Calculated properties

We ran r2SCAN meta-GGA on Sr2ZnMoO6 (space group I4/m) and found that its formation energy from the elements is -2.6 eV per atom.
We ran r2SCAN meta-GGA on Mg2SiO4 (magnesium orthosilicate) (space group I-42d) and found that its formation energy from the elements is -3.0 eV per atom. Measurements on Mg2SiO4 (forsterite, Pnma) find a formation enthalpy of -2178 kJ/mol (298 K).